DFT results

compound  space group  method  remark  result
monoclinic Cu2CdGeSeSTe2  Cm  DFT-PBEsol  -  ΔEf -0.23 eV atom⁻¹
Sr2RuInO6  Fm-3m  DFT-r2SCAN  not the ground state  electron effective mass m* 1.67 m_e